Computed values

r2SCAN meta-GGA run on Er5Pd2In4 (Pbam, #55) finished: bulk modulus = 76 GPa
r2SCAN meta-GGA run on Zr7O8N4 (P1, #1) finished: bulk modulus = 216 GPa
r2SCAN meta-GGA run on Ca3AgZn2 (P4/mmm) finished: bulk modulus = 38 GPa
r2SCAN meta-GGA run on NaFeAlH6 (P312, #149) finished: bulk modulus = 52 GPa